DFT results

MnCrCl4 [#43] | r2SCAN | formation energy: -1.49 eV per atom
CuAlTe2 [I-42d] | HSEsol | formation energy: -0.49 eV per atom
SrMgGe [#129] | PBE | formation energy: -0.55 eV per atom
Gd2NiRuO6 [#14] | r2SCAN+U | formation energy: -2.57 eV per atom